Simulation summary

Q: What does GGA-PBEsol give for the (001) face of ordered Cs0.5Li0.5CuBr2 [#23] (13.5 Å thick layer)?
A: The surface energy is 0.08 J/m².

Q: What does GGA-PBEsol give for HfTaC2 [#129]?
A: The volume is 11.5 Å³ per atom.

Task: estimate the r²SCAN result for the (101) surface of Ba4Mg3 [I4/mmm] (4.2 Å film) (remark: doubtful: it includes the strain energy of another functional's geometry).
Answer: surface energy 0.50 J/m²

Task: estimate the SevenNet-0 (machine-learned potential) result for a neutral interstitial O atom in MgHf4In5 [#123] (40-atom supercell, elemental reference states).
Answer: formation energy -3.01 eV

Task: estimate the r2SCAN+SOC result for the neutral In self-interstitial in CuIn2Bi2 [#15] (simulation box of 30 atoms).
Answer: density of states within about 0.4 eV of the Fermi level 0.393 states/eV per atom

Task: estimate the EAM (force field) result for PtAu3Pd2Cu6 [#107] (remark: doubtful: it relaxed to a cell whose proportions differ from the given one's by over 8%).
Answer: shear modulus (Hill average) 39.94 GPa, Young's modulus (Hill average) 109.5 GPa, highest zone-centre vibration of the computed cell 223.9 cm⁻¹, energy of mixing from Pt2PdCu3 and Au2PdCu3 in the P4/mmm structure 29.49 meV/atom, Poisson's ratio (Hill average) 0.371 and longitudinal speed of sound in a polycrystal 3.748 km/s

Q: What does LDA give for neutral Mo on the Ge site (site 3 of 3) in ordered MoGe0.75Si1.25 [#99] (simulation box of 48 atoms)?
A: The density of states within about 0.4 eV of the Fermi level is 0.256 states/eV per atom.

Q: What does GW (G0W0 from r2SCAN) give for the (010) surface of SrCa5O6 [C2/m] (10.3 Å film)?
A: The calculated band gap is 3.83 eV.

Q: What does HSE06 give for LaMoN3 [#11]?
A: The volume is 16.7 Å³ per atom.

Task: estimate the HSE06 result for ScAl2N3 [P-6m2].
Answer: calculated widest gap near the Fermi level 3.696 eV and calculated gap between filled and empty levels 3.696 eV

Q: What does PBEsol+DMFT give for Ti4Ag5Au [Amm2]?
A: The largest lasting moment of a d shell in the paramagnet is 0.616 μB, the largest instantaneous moment of a d shell is 1.782 μB and the mass enhancement of the quasiparticles is 1.561.

Task: estimate the GGA-PBEsol result for the (0001) face of Mg2RuIn [#194] (16.7 Å thick layer).
Answer: calculated band gap 0.00 eV

Q: What does r²SCAN give for the neutral P vacancy in glaserite-type Rb3LuP2O8 (simulation box of 42 atoms)?
A: The calculated widest gap near the Fermi level is 3.126 eV and the calculated gap between filled and empty levels is 0.830 eV.

Q: What does HSE06 give for a Sb-for-Se substitution in CuAl2AsSe2 [#119] (on 1 of 10 sublattice sites)?
A: The calculated widest gap near the Fermi level is 0.787 eV, the calculated gap between filled and empty levels is 0.698 eV, the net spin moment of the cell is 1 μB and the largest spin moment on one atom is 0.331 μB.

Task: estimate the optPBE-vdW result for BeHg2S3 [#36].
Answer: mean electron effective mass 0.12 electron masses

Q: What does HSE06 give for an Ir-for-Ta substitution in wolframite-type ScTaO4 (doped with 12.5% iridium)?
A: The calculated widest gap near the Fermi level is 2.166 eV, the calculated gap between filled and empty levels is 1.718 eV, the net spin moment of the cell is 2 μB and the largest spin moment on one atom is 0.983 μB.